Computed values

Q: What does r2SCAN+SOC give for Ti6PtAl [No. 200]?
A: The volume is 16 A^3/atom.